Calculated properties

the gas-phase reaction Co(hfac)3 → Co(hfac)2 + hfac (hfac: hexafluoroacetylacetonato) was studied in a collision-limit estimate on r²SCAN-D4//PBE0-D3(BJ) (remark: not checked against measurements; the functionals disagree widely), where its log10 of an upper bound on the high-pressure rate constant in s⁻¹ at 200 °C equals -6.0, its log10 of an upper bound on the high-pressure rate constant in s⁻¹ at 300 °C equals -0.7 and its log10 of an upper bound on the high-pressure rate constant in s⁻¹ at 400 °C equals 2.9.